Computed values

- Co₈MoNb₃ [P3m1, trigonal]: GGA-PBEsol E_form -0.15 eV atom⁻¹
- O₅PbTi₂ [Pmmn, orthorhombic]: SevenNet-l3i5 (machine-learned potential) E_form -2.60 eV atom⁻¹
- Au₉Ca₃Sn₂ [C2/m, monoclinic]: HSE (remark: doubtful: it includes the strain energy of another functional's geometry) E_form -0.47 eV atom⁻¹
- Hg₂Mg₃Se₅ [I4̄m2, tetragonal]: HSE E_form -0.97 eV atom⁻¹
- BaIr₄La₈ [C2/m, monoclinic]: GGA-PBEsol E_form -0.48 eV atom⁻¹
- K₂PbSe₄Sn₂ [C2/m, monoclinic]: GGA-PBEsol E_form -0.70 eV atom⁻¹
- Hf₂Si₂Ta [P4/mbm, tetragonal]: GGA-PBEsol E_form -0.85 eV atom⁻¹
- CS₂V₂ [P3̄m1, trigonal]: LDA (remark: doubtful: it includes the strain energy of another functional's geometry) E_form -0.93 eV atom⁻¹
- Al₄CoNiPt₄ [Amm2, orthorhombic]: PET-OMat-S (machine-learned potential) E_form -0.75 eV atom⁻¹
- AuCuPd₄ [P4/mmm, tetragonal]: PET-OMat-S (machine-learned potential) E_form -0.07 eV atom⁻¹
- CGaZr₂ [R3m, rhombohedral]: GGA-PBEsol E_form -0.78 eV atom⁻¹
- Ca₂SrTe₃ [Immm, orthorhombic]: LDA E_form -1.73 eV atom⁻¹
- Ga₂InSeTe₂ [Cm, monoclinic]: r2SCAN-L (remark: doubtful: it includes the strain energy of another functional's geometry) E_form -0.47 eV atom⁻¹
- Hf₂N₃NbZr [R3m, rhombohedral]: r²SCAN E_form -1.42 eV atom⁻¹
- MgNi₉Y₂ [R3m, rhombohedral]: r²SCAN E_form -0.32 eV atom⁻¹
- Al₇Cu₂Rh₂ [C2/m, monoclinic]: PET-OMat-S (machine-learned potential) E_form -0.49 eV atom⁻¹
- NbSe₈TaY₂ [C2, monoclinic]: MACE-MPA-0 (machine-learned potential) E_form -1.06 eV atom⁻¹
- Se₅V₂ [Pmmn, orthorhombic]: r2SCAN+D3(BJ) E_form -0.40 eV atom⁻¹
- Co6Ni3Cu [Amm2]: HSE (remark: doubtful: it includes the strain energy of another functional's geometry) E_form -0.04 eV atom⁻¹
- CsNa₂S₂Se₂Ta [Fmm2, orthorhombic]: GGA-PBEsol E_form -1.09 eV atom⁻¹
- AuCuPdSn₄ [P2/m, monoclinic]: PET-MAD-S 1.6 (machine-learned potential) E_form -0.16 eV atom⁻¹
- MoNiP [P6̄2m, hexagonal]: GGA-PBEsol E_form -0.67 eV atom⁻¹
- TiSe₂ (titanium diselenide) [R3̄m, rhombohedral]: HSE06+D3(BJ) (remark: doubtful: it includes the strain energy of another functional's geometry) E_form -1.25 eV atom⁻¹
- SrNi4P2 [Cmmm]: r²SCAN E_form -0.64 eV atom⁻¹